DFT results

| crystal | system | method | result |
|---|---|---|---|
| otherwise H-covered (11-20) surface of 4H-SiC | reaction SiF4(g) → SiF3* + F* (dissociative adsorption; SiF3 goes to the C atom and F to the Si atom) at two bonded surface atoms (bare Si and bare C), surface supercell of 1.07 nm² | r2SCAN+rVV10 | formed Si-C bond length in the final state (FS) 1.87 Å; formed F-Si bond length in the final state (FS) 1.61 Å |
| H-capped silicon (100)-(2×1) surface, one H on each atom of the dimers | reaction Si-H* + Hf(MeCp)2Me(OMe) → Si-Me* + HfH(MeCp)2(OMe) (Hf(MeCp)2Me(OMe) = methoxo(methyl)bis(methylcyclopentadienyl)hafnium), supercell area of 1.18 nm² | r2SCAN+rVV10 | final-state (FS) bond length of the new Si–C bond 1.89 Å |